When the (0001) surface of hcp Ru [P63/mmc] (8.5 Å film) is calculated with DFT-PBEsol, the vacuum work function is 5.12 eV. As measured, it has a work function of 5.52 eV (single crystal, (0001) face, photoemission).
We ran DFT-PBEsol on the (11-20) surface plane of Mg4SiGe [R-3m] (d_slab = 6.7 Å) and found that its vacuum work function is 4.14 eV.
We ran DFT-r2SCAN on the (11-20) surface plane of NbSiC2 [R3m] (d_slab = 4.8 Å) and found that its vacuum work function is 4.22 eV.
We ran r2SCAN+rVV10 on a (100) film of W3Mo2 (about 13 Å thick ({211} on the underlying cubic axes), with Nb for the outermost W) and found that its vacuum work function is 3.73 eV.
When the (11-20) surface plane of AlCu [P-6m2] (d_slab = 9.8 Å) is calculated with rSCAN, the vacuum work function is 4.14 eV.
When a (110) slab of TaNbTc2 (t ≈ 9 Å, outermost Ta atoms replaced with Ti) is calculated with rev-vdW-DF2, the vacuum work function is 4.70 eV.
When the (110) surface plane of W2GeSi3 [P4mm] (d_slab = 4.6 Å) is calculated with rev-vdW-DF2, the vacuum work function is 4.83 eV.
When the (001) surface plane of AlW2 [Fmmm] (d_slab = 6.5 Å) is calculated with DFT-r2SCAN, the vacuum work function is 5.77 eV.
When the (001) surface plane of CaBi2 [Cmcm] (d_slab = 6.8 Å) is calculated with DFT-r2SCAN, the vacuum work function is 3.97 eV.
We ran DFT-PBEsol on the (110) surface plane of D03 TaW3 (d_slab = 9.0 Å) and found that its vacuum work function is 4.78 eV.
When the (10-10) surface of InTe [P63/mmc] (11.2 Å film) is calculated with DFT (LDA), the vacuum work function is 4.82 eV.
We ran DFT-PBEsol on the (0001) surface plane of Li2MgPb [P63/mmc] (d_slab = 17.3 Å) (remark: doubtful: the k-mesh, or the interpolation on it, may be too coarse) and found that its vacuum work function is 2.94 eV.
We ran DFT-r2SCAN on the (001) surface of Co4Cu [Immm] (6.1 Å film) and found that its vacuum work function is 4.28 eV.
When the (10-10) surface of AuS [P63mc] (13.2 Å film) is calculated with DFT (LDA), the vacuum work function is 5.96 eV.
When the (111) surface of NiSi2 [Fm-3m] (9.3 Å film) is calculated with DFT-PBEsol, the vacuum work function is 4.54 eV. When NiSi2 (Fm-3m) is measured, the work function is 5.03 eV.
When the (010) surface plane of WMo4 [Fmmm] (d_slab = 4.4 Å) is calculated with DFT-PBE, the vacuum work function is 4.20 eV.
We ran DFT-PBEsol on the (11-20) surface plane of Ti2VCN2 [P3m1] (d_slab = 5.9 Å) and found that its vacuum work function is 3.76 eV.
We ran DFT-PBE on the (010) surface plane of Ni2GeSi [P21/m] (d_slab = 5.1 Å) and found that its vacuum work function is 4.57 eV.
We ran PBE+rVV10L on the (100) surface of VIr3 [I4/mmm] (9.5 Å film) and found that its vacuum work function is 5.07 eV.
We ran DFT (LDA) on a 2D slab of orthorhombic cupric telluride (1L) and found that its vacuum work function is 4.80 eV.
When the (11-20) surface plane of trigonal barium silicide [P-3m1] (d_slab = 8.1 Å) is calculated with RPBE+D3, the vacuum work function is 3.01 eV.
When a (10-10) film of SnCu (about 11 Å thick) is calculated with r2SCAN+rVV10, the vacuum work function is 4.52 eV.
We ran DFT-PBE on the (010) surface plane of TaVO4 [Cmmm] (d_slab = 10.1 Å) and found that its vacuum work function is 4.86 eV.
When a (11-20) slab of NiCu (~7 Å slab cut parallel to the {110} planes of the cubic parent structure) is calculated with DFT-PBEsol, the vacuum work function is 4.54 eV.